Relaxed structures from a DFT study of a Si vacancy near the interface of HfO2/SiO2 on Si(110)

They can include metastable forms and reference structures, such as a clean host or a free molecule. Learned potentials proposed many of the starting structures, and made any amorphous part.

A periodic cell (H8Hf68O260Si243, charge +2), relaxed in HSE06:
579
Lattice="10.8885 11.549 0 -10.8885 11.549 0 -0.6497 0.8591 35.8661" pbc="T T T"
Si 2.375 5.867 0.185
Si -8.362 9.863 0.247
Si 2.529 9.87 0.246
Si 2.381 17.402 0.178
Si -2.887 6.013 0.26
Si 1.154 7.925 0.328
Si -4.2 7.986 0.264
Si 6.703 7.974 0.27
Si -3.013 10.049 0.348
Si 7.889 10.04 0.339
Si 6.755 15.518 0.348
Si -2.88 17.547 0.306
Si 1.159 19.456 0.323
Si -4.14 15.517 0.379
Si -4.41 11.942 0.542
Si 6.489 11.934 0.523
Si -2.798 13.604 0.537
Si 8.096 13.603 0.514
Si -8.321 13.695 0.487
Si 2.572 13.689 0.471
Si 1.092 3.952 0.557
Si -9.667 11.776 0.563
Si 1.217 11.78 0.568
Si 1.091 15.492 0.551
Si 3.909 5.969 2.09
Si 3.911 17.516 2.083
Si -1.565 5.994 2.246
Si -5.611 7.92 2.179
Si 5.291 7.909 2.188
Si -7.025 9.808 2.227
Si 3.876 9.802 2.219
Si -0.192 7.938 2.289
Si -1.592 9.875 2.284
Si -5.559 15.623 2.293
Si 5.338 15.622 2.266
Si -1.567 17.528 2.298
Si -0.179 19.464 2.292
Si -1.571 21.399 2.27
Si -1.453 2.1 2.414
Si -5.735 11.764 2.418
Si 5.165 11.758 2.394
Si -6.979 13.736 2.403
Si -1.469 13.653 2.44
Si 3.92 13.732 2.375
Si -0.131 0.166 2.458
Si -0.217 4.069 2.457
Si -0.138 11.728 2.461
Si -0.208 15.607 2.461
Si 2.57 5.998 4.116
Si -4.299 7.916 4.147
Si 2.584 17.537 4.114
Si -2.919 6.021 4.152
Si 1.175 7.906 4.204
Si 6.594 7.886 4.169
Si -8.325 9.788 4.212
Si -2.934 9.837 4.226
Si 2.558 9.804 4.19
Si 7.976 9.802 4.206
Si 6.636 11.736 4.221
Si 7.969 13.674 4.237
Si -4.261 15.623 4.246
Si 6.65 15.63 4.209
Si -2.903 17.542 4.227
Si 1.181 19.438 4.212
Si 1.193 4.1 4.312
Si -9.647 11.728 4.309
Si 1.238 11.742 4.306
Si -4.304 11.766 4.277
Si -8.377 13.715 4.29
Si -2.93 13.677 4.274
Si 2.534 13.712 4.264
Si 1.199 15.642 4.313
Si -1.519 2.128 6.143
Si -1.564 6.017 6.052
Si 3.869 5.97 6.107
Si -5.591 7.879 6.106
Si -0.16 7.909 6.136
Si 5.249 7.882 6.103
Si -6.95 9.806 6.141
Si -1.541 9.823 6.137
Si 3.933 9.82 6.114
Si 5.274 11.755 6.113
Si 3.931 13.692 6.147
Si 5.282 15.618 6.116
Si -1.539 17.53 6.144
Si 3.91 17.532 6.09
Si -0.156 19.433 6.149
Si -1.538 21.346 6.13
Si -0.222 4.107 6.195
Si 10.705 11.732 6.151
Si -5.68 11.788 6.196
Si -0.176 11.751 6.158
Si -7.068 13.744 6.236
Si -1.534 13.682 6.181
Si -5.643 15.613 6.156
Si -0.172 15.615 6.224
Si -2.82 5.944 8.011
Si -4.232 7.857 8.03
Si 6.592 7.865 8.02
Si 1.243 7.966 8.034
Si 7.964 9.779 8.042
Si 2.598 9.869 8.05
Si 6.615 11.713 8.039
Si -9.668 11.756 8.01
Si 1.222 11.766 8.023
Si 7.965 13.683 8.037
Si 6.634 15.619 8.042
Si -2.909 17.515 8.044
Si 2.514 5.994 8.085
Si -8.299 9.821 8.073
Si -2.91 9.801 8.061
Si -4.265 11.745 8.068
Si -2.893 13.668 8.11
Si 2.575 13.694 8.065
Si -4.263 15.586 8.061
Si 1.206 15.606 8.142
Si 2.583 17.517 8.063
Si 1.225 19.452 8.056
Si -8.522 13.821 8.172
Si 0.889 4.272 8.266
Si -1.125 5.736 9.657
Si -0.176 23.161 9.841
Si -5.588 7.851 9.948
Si -0.107 7.861 9.931
Si 5.241 7.884 9.945
Si -0.18 11.696 9.867
Si -1.487 17.505 9.906
Si 3.907 5.926 10.016
Si -6.956 9.79 10.03
Si -1.531 9.777 9.97
Si 3.907 9.823 10.025
Si -5.634 11.737 9.971
Si 5.269 11.753 9.955
Si 9.165 13.312 10.004
Si -1.487 13.638 10.014
Si -6.997 13.692 9.986
Si 3.895 13.684 10.011
Si -5.585 15.581 10.007
Si 5.313 15.569 9.983
Si 3.926 17.475 10.024
Si -0.131 19.411 9.964
Si -1.574 21.274 9.964
Si -0.159 15.588 10.075
Si -2.542 5.852 11.593
Si -4.027 7.772 11.696
Si -8.616 13.612 11.693
Si 6.692 7.854 11.773
Si -9.804 11.612 11.758
Si 1.128 11.719 11.755
Si 6.702 11.729 11.797
Si 2.386 13.703 11.849
Si -4.041 15.546 11.803
Si 6.89 15.59 11.75
Si -2.809 17.526 11.798
Si 1.236 7.848 11.872
Si -2.847 9.805 11.933
Si 8.047 9.786 11.943
Si -4.246 11.766 11.865
Si 1.237 19.365 11.879
Si 2.609 5.962 12.006
Si -8.343 9.766 11.966
Si 2.527 9.832 11.965
Si -2.782 13.585 11.979
Si 8.112 13.635 12.033
Si 2.562 17.457 11.983
Si 1.035 15.595 12.127
Si 1.367 3.974 12.489
Si -5.529 15.675 13.523
Si 5.433 15.682 13.502
Si -5.384 7.962 13.601
Si -5.847 12.02 13.553
Si 5.2 12.009 13.559
Si 3.891 13.921 13.562
Si -7.173 14.008 13.561
Si -1.523 5.918 13.695
Si 5.405 8.042 13.687
Si -6.739 9.874 13.718
Si 4.121 9.952 13.728
Si -0.128 11.7 13.702
Si -0.144 23.216 13.711
Si 4.11 6.053 13.838
Si -0.074 7.768 13.784
Si -1.394 9.679 13.844
Si -1.621 17.512 13.8
Si 4.109 17.565 13.775
Si -0.079 19.286 13.792
Si -1.392 21.195 13.855
Si -1.636 1.868 14.143
Si -1.674 13.432 14.109
Si -0.446 15.518 14.144
Si -0.375 3.941 14.231
O -9.657 11.885 14.634
H -2.632 6.057 14.683
O 1.231 11.85 14.669
H 5.959 12.217 14.791
H -5.274 12.449 14.847
O -4.444 8.3 14.892
O 6.387 8.361 14.949
H -2.611 17.722 14.892
O -7.659 14.374 15.111
O 3.36 14.356 15.085
O 0.835 7.775 15.175
O -5.288 15.466 15.177
O 5.692 15.526 15.162
O 0.825 19.301 15.188
O 3.53 5.5 15.303
O -2.112 9.344 15.29
O -6.933 9.583 15.334
O 3.574 17.041 15.268
O -2.118 20.868 15.293
O 3.924 9.801 15.359
O -2.67 13.029 15.377
O 8.272 13.034 15.413
O 0.239 15.771 15.641
O 0.268 4.205 15.722
Si 4.171 15.597 15.829
Si -3.61 9.243 15.906
Si -6.796 15.589 15.856
Si 7.289 9.242 15.954
O -4.071 10.809 15.979
O 6.881 10.809 16.099
Si -9.592 11.518 16.201
Si 1.241 11.52 16.243
O 0.473 21.683 16.302
O 0.439 10.122 16.361
Si 0.95 8.601 16.556
Si -3.298 12.118 16.596
Si 0.934 20.152 16.552
Si 7.649 12.137 16.653
Si -7.4 9.857 16.845
O -8.116 11.311 16.792
Si 3.466 9.932 16.886
O 2.682 11.349 16.934
O -10.314 12.661 17.016
O 0.479 12.675 17.003
O 2.466 8.669 17.108
O 2.436 20.204 17.142
Si -0.147 16.044 17.181
Si -0.141 4.469 17.256
O -3.741 8.543 17.331
O -1.503 16.924 17.329
O -1.499 5.344 17.36
O 7.182 8.507 17.359
O -6.854 15.458 17.43
O 4.096 15.47 17.408
O -4.373 12.943 17.506
O 6.568 12.975 17.532
O -2.138 11.597 17.594
O 8.828 11.649 17.639
O 0.017 7.994 17.69
O -0.042 19.609 17.683
O -0.471 3.108 18.044
O 1.044 5.231 18.035
O -0.478 14.704 18.006
O 1.036 16.807 17.972
O -6.362 9.902 18.077
O 4.53 9.937 18.097
Si 0.505 1.889 18.409
Si 0.477 13.474 18.386
O -3.838 5.909 18.619
O -3.839 17.451 18.62
Si -2.254 5.763 18.707
Si -2.252 17.307 18.69
O -8.94 13.849 19.016
O 1.935 13.862 18.979
O -1.897 7.343 19.114
Si -4.378 13.35 19.09
Si 6.538 13.361 19.12
O -1.896 18.878 19.141
Hf -4.037 7.949 19.173
Si -0.393 7.997 19.234
Hf -4.032 19.488 19.199
Si -0.401 19.55 19.238
O -3.6 14.724 19.305
O 7.324 14.728 19.347
Hf 3.669 15.266 19.333
Hf -7.232 15.261 19.367
Hf -1.769 11.131 19.471
Hf 9.131 11.122 19.511
O -0.078 0.974 19.638
Si 1.241 5.532 19.638
Si -6.656 9.49 19.645
O -0.111 12.561 19.619
Si 1.242 17.079 19.58
O -6.111 7.914 19.661
O 4.779 7.919 19.661
Si 4.239 9.496 19.656
O -5.88 13.601 19.741
O 5.027 13.612 19.742
O 2.827 17.102 19.793
O 2.826 5.567 19.851
O -0.501 9.444 19.943
O -3.157 9.623 19.868
O 7.731 9.625 19.884
O -3.614 12.169 19.944
O 0.573 6.971 20.011
O 7.282 12.167 19.971
O 0.594 18.525 19.972
O -0.502 20.983 19.978
O -1.896 5.009 20.091
O -8.141 9.817 20.126
O 2.748 9.812 20.126
O -1.901 16.533 20.066
O 0.567 4.351 20.497
O 0.563 15.914 20.457
O -5.868 16.338 20.495
O 5.021 16.344 20.492
Hf -3.895 4.56 20.732
O -5.63 10.141 20.701
O 5.257 10.134 20.729
Hf -3.894 16.098 20.711
O -4.179 6.736 21
O -4.184 18.272 21.001
Hf -9.271 13.002 21.088
Hf 1.614 13.01 21.059
O -7.879 14.495 21.137
O 3.006 14.497 21.104
Hf 4.486 6.649 21.424
Hf 4.5 18.204 21.427
O -1.848 11.292 21.507
O 9.045 11.288 21.537
Hf -3.962 10.776 21.593
Hf 6.924 10.772 21.618
O -7.708 12.029 21.807
O 3.176 12.037 21.789
Hf -0.8 4.663 21.942
Hf -0.793 16.224 21.915
O 3.092 7.974 22.02
O -10.159 11.199 21.998
O 0.724 11.204 21.973
Hf -6.291 13.649 21.995
Hf 4.59 13.66 21.981
O -4.492 14.608 22.046
O 3.095 19.52 22.015
O -1.343 7.468 22.094
Hf -8.395 9.995 22.147
Hf 2.489 10.003 22.142
O 6.39 14.62 22.062
O -1.341 18.994 22.099
Hf -0.89 9.448 22.225
Hf -0.889 20.98 22.246
O -2.816 5.042 22.519
O -2.817 16.581 22.504
O -3.098 9.224 22.586
O -5.227 11.999 22.627
O 5.658 12.016 22.627
O -3.09 20.758 22.595
O -1.443 2.887 22.719
O -1.435 14.447 22.696
O 1.015 2.157 22.829
O 3.398 5.584 22.792
Hf -3.148 7.138 22.81
O 1.019 13.709 22.807
O 3.409 17.132 22.786
Hf -3.153 18.671 22.812
O 0.951 8.792 22.94
O 0.956 20.329 22.945
O 0.514 5.561 22.99
O 0.53 17.098 22.975
O -5.276 7.401 23.099
O 5.609 7.399 23.093
Hf -0.749 12.441 23.231
Hf 10.141 12.429 23.254
Hf 1.78 6.986 23.455
Hf 1.787 18.524 23.451
O -7.129 14.443 23.722
O 3.756 14.449 23.71
Hf -3.31 14.461 23.747
O -7.098 10.012 23.764
O 3.784 10.021 23.757
Hf 7.569 14.448 23.762
O -1.097 10.505 23.882
O -2.658 12.538 23.858
O 8.227 12.52 23.878
O -1.091 22.042 23.901
O -4.912 16.234 24.445
O 5.979 16.228 24.457
Hf -6.877 16.394 24.533
Hf 4.016 16.398 24.534
Hf -6.001 8.487 24.631
Hf 4.881 8.491 24.62
O -4.602 10.117 24.636
O 6.28 10.125 24.625
Hf -5.914 11.671 24.584
Hf 4.96 11.676 24.577
Hf -8.973 13.844 24.746
Hf 1.907 13.855 24.73
O -2.553 18.257 24.746
O -2.558 6.724 24.751
O 3.334 7.113 24.829
O -4.836 13.417 24.795
O 6.051 13.415 24.812
O 3.342 18.654 24.827
O -10.686 12.702 25.017
O 0.191 12.716 25
O 3.123 12.335 25.248
O 2.089 4.277 25.268
O -7.751 12.323 25.261
O 2.095 15.833 25.267
O 0.69 6.802 25.361
Hf -2.609 10.525 25.412
Hf 8.272 10.529 25.421
O 0.695 18.35 25.355
O -2.942 15.067 25.645
O -2.941 3.514 25.654
Hf -3.74 5.44 26.019
O -5.026 7.08 26.005
O -1.187 9.201 25.985
Hf -3.745 16.993 26.012
O -5.028 18.634 25.993
O -1.217 20.731 25.994
Hf -1.089 7.325 26.117
Hf -1.088 18.861 26.116
O -1.997 12.021 26.462
O 8.907 12.015 26.471
O -6.375 9.228 26.602
O 4.499 9.226 26.585
O -5.625 11.805 26.642
O 5.23 11.802 26.633
O 3.892 5.413 26.652
Hf -4.448 13.894 26.742
O 3.896 16.965 26.659
Hf 1.753 5.675 26.807
Hf 6.439 13.89 26.755
Hf 1.755 17.231 26.809
O -9.282 13.599 26.89
O 1.596 13.606 26.878
Hf -0.101 12.077 27.044
O -3.519 9.843 27.081
O 7.351 9.87 27.09
Hf -10.981 12.072 27.058
O -6.482 14.111 27.207
O 4.408 14.112 27.214
O -2.301 6.13 27.325
O -2.307 17.68 27.326
O -9.151 10.834 27.381
O 1.728 10.841 27.37
Hf -7.634 12.347 27.416
Hf 3.24 12.354 27.408
O -4.662 15.824 27.403
O 6.234 15.819 27.418
Hf -6.427 7.338 27.471
Hf 4.451 7.337 27.456
O 0.147 4.677 27.58
O 2.439 7.543 27.607
O 0.143 16.228 27.572
O 2.449 19.094 27.608
Hf -5.164 10.205 27.924
Hf 5.695 10.211 27.914
O -0.13 7.422 27.982
O -0.121 18.961 27.979
Hf 1.114 9.044 28.269
Hf 1.12 20.588 28.277
Hf -6.486 15.735 28.43
Hf 4.396 15.739 28.428
O -0.419 1.764 28.486
O 2.463 4.556 28.474
O -0.498 10.465 28.483
O 6.836 13.136 28.507
O -4.063 13.206 28.522
O -0.426 13.311 28.477
O 2.456 16.109 28.476
O -0.491 22.006 28.494
Hf 1.041 3.052 28.705
Hf 1.033 14.602 28.694
O -5.542 8.505 28.949
O 5.318 8.51 28.933
Hf -1.118 5.679 28.983
O -6.596 11.435 29.017
O 4.271 11.437 29.012
Hf -1.126 17.223 28.982
O -5.986 17.615 29.029
O 4.902 17.614 29.04
O -8.254 13.38 29.268
O 2.625 13.387 29.262
O -2.633 4.632 29.736
O -2.853 11.306 29.656
O 8.07 11.289 29.715
O -2.641 16.174 29.738
Si -1.39 10.649 29.833
Si -1.345 22.206 29.867
Si -3.58 12.718 29.969
Si 7.314 12.695 29.974
O 0.193 4.342 30.144
O 1.734 8.965 30.077
O 0.185 15.885 30.137
O 1.75 20.508 30.081
O -1.703 9.178 30.317
O -6.218 14.847 30.335
O 4.676 14.842 30.324
O -1.594 20.747 30.415
O -1.156 6.755 30.647
Hf -5.533 7.225 30.647
Hf 5.355 7.236 30.629
Hf -6.786 12.687 30.59
Hf 4.095 12.69 30.584
O -2.553 13.746 30.644
O 8.322 13.751 30.635
O -1.17 18.295 30.645
O -0.494 11.478 30.886
O -4.862 12.465 30.909
O 6.019 12.452 30.9
O -0.425 23.066 30.873
O -3.67 19.155 30.997
Si -2.724 3.75 31.075
O -3.672 7.551 31.067
Si -2.723 15.296 31.08
Si -2.111 7.914 31.203
Si -2.107 19.463 31.214
O -6.901 8.393 31.401
O 3.982 8.397 31.384
Si 2.391 8.496 31.495
Si 2.395 20.04 31.503
O 0.436 2.333 31.678
Si 0.045 3.91 31.715
O 0.409 13.861 31.654
Si 0.042 15.445 31.707
Si -5.699 15.606 31.724
Si 5.186 15.599 31.717
O 4.822 17.144 31.712
O -6.042 17.155 31.709
O 1.783 7.057 31.924
O -4.105 15.448 31.892
O 6.781 15.459 31.885
O 1.784 18.6 31.925
O -1.507 4.088 32.115
O -7.595 11.787 32.138
O 3.277 11.795 32.13
Si -0.242 12.446 32.135
Si -11.095 12.46 32.145
O -1.506 15.639 32.118
O 1.086 4.679 32.681
O -1.874 8.361 32.743
O 1.992 9.523 32.664
O 1.093 16.21 32.666
O 1.99 21.071 32.667
O -6.47 14.686 32.843
O 4.42 14.664 32.826
O -1.942 19.836 32.782
O -1.622 12.663 32.947
O 9.287 12.654 32.938
Si -8.606 11.033 33.144
Si 2.266 11.038 33.134
O -10.023 11.798 33.141
O 0.841 11.786 33.119
Si 1.277 6.214 33.189
Si 1.282 17.743 33.183
O -0.183 6.642 33.704
O -0.179 18.167 33.697
Si -1.321 7.702 34.08
Si -1.323 19.208 34.103
Si 4.345 14.617 34.448
O 2.26 6.425 34.488
Si -1.944 12.708 34.516
Si 8.951 12.703 34.504
Si -6.545 14.635 34.465
O 2.265 17.952 34.482
O -8.144 10.93 34.712
O 2.73 10.947 34.702
O -2.503 6.916 34.855
H -5.753 8.822 34.941
O -2.735 11.345 34.919
O 8.167 11.336 34.908
O -2.756 14.048 34.948
O 8.128 14.042 34.922
O 2.806 14.626 34.941
O -2.464 18.412 34.927
O -0.662 8.845 35.021
H 5.147 8.798 34.95
O -5.87 13.266 35.029
O 5.026 13.252 35.011
O -8.082 14.643 34.963
O -5.786 15.979 34.984
O 5.105 15.964 34.962
O -0.656 20.372 35.014
O -0.535 1.268 35.258
H -0.518 4.634 35.3
O -0.531 12.804 35.254
H -0.513 16.17 35.29
